Simulation summary

compound, space group, case, functional, Al magnetic moment in the lowest-energy configuration [μ_B], relaxation volume Ω_rel of the lowest-energy state [Å^3], minimum Al-B distance in the ground state [Å], minimum Al-Nb distance in the ground state [Å]
NbB2, P6/mmm, Al migration by the interstitial mechanism, r2SCAN meta-GGA, 0, 21.0, 2.00, 2.60